DFT results

| Formula | Symmetry | Functional | Result | lab value |
|---|---|---|---|---|
| (NO2)8Mo(AsF6)7F6 | #2 | r2SCAN+rVV10 | density 3.26 g/cm³; energy above competing phases 10 meV/atom; cohesive energy 3.64 eV/atom | - |
| spinel mercury chromite | - | r²SCAN | density 7.46 g/cm³; energy above competing phases 45 meV/atom; cohesive energy 4.51 eV/atom | density 7540 kg/m³ (cubic F) |
| HgZn2Se2S | #36 | r2SCAN+rVV10 | density 6.19 g/cm³; energy above competing phases 42 meV/atom; cohesive energy 2.74 eV/atom | - |
| SrMgGa4 | #187 | r²SCAN | density 5.12 g/cm³; cohesive energy 2.85 eV/atom; states at Fermi level 0.253 per eV per atom | - |
| KRh2Ge2 | #139 | r²SCAN | density 6.38 g/cm³; energy above competing phases 10 meV/atom; cohesive energy 4.40 eV/atom; states at Fermi level 0.35 per eV per atom | - |
| Cd2Zn2Te3Se | C2 | r2SCAN+rVV10 | density 5.73 g/cm³; energy above competing phases 23 meV/atom; cohesive energy 2.61 eV/atom | - |
| Zr3C2 | #166 | r²SCAN | density 6.29 g/cm³; energy above competing phases 33 meV/atom; cohesive energy 7.31 eV/atom; states at Fermi level 0.42 per eV per atom | - |
| Ba8Pt5 | #166 | r²SCAN | density 6.48 g/cm³; energy above competing phases 19 meV/atom; cohesive energy 4.19 eV/atom; states at Fermi level 0.45 per eV per atom | - |
| NiC2O4 | P21/c | r2SCAN+rVV10 | density 3.66 g/cm³; energy above competing phases 89 meV/atom; cohesive energy 5.78 eV/atom | - |
| Sc4PS2 | #63 | r2SCAN+rVV10 | density 3.52 g/cm³; energy above competing phases 41 meV/atom; cohesive energy 5.52 eV/atom; states at Fermi level 0.62 per eV per atom | - |
| K2Te5 | #12 | r²SCAN | density 4.46 g/cm³; energy above competing phases -14 meV/atom; cohesive energy 2.49 eV/atom | - |
| Y15AuSi16 | #35 | r²SCAN | density 4.77 g/cm³; energy above competing phases 69 meV/atom; cohesive energy 5.20 eV/atom; states at Fermi level 0.56 per eV per atom | - |